Calculated properties

Task: estimate the r2SCAN+rVV10 result for the band of the bend of CH bonded to two C (mixed with the C-C stretch of CH bonded to two C; the 3rd highest in wavenumber of 7 such; one mode per cell) at the reacting site after the step O-H* + SiPh(OMe)3 → O-SiPh(OMe)2* + MeOH on α-cristobalite SiO2(101) with a single-silanol density of 4.9 nm⁻² (A_cell = 1.6 nm²) (remark: such values missed their lab check in r2SCAN+rVV10; the product may have lower forms).
Answer: wave number (harmonic) 1098 1/cm

Task: estimate the r2SCAN+rVV10 result for the band of the rock of SiH2 bonded to Cl and Ge (one mode per cell) at the reacting site after the step SiH2Cl2(g) → SiH2Cl* + Cl* (at two bonded surface atoms (bare Ge and bare Ge)) on (110)-oriented silicon with hydrogen surface termination outside the reaction site (A_cell = 1.3 nm²) (remark: the product may have lower forms).
Answer: wave number (harmonic) 488 1/cm and ω_harm (D in place of H) 372 1/cm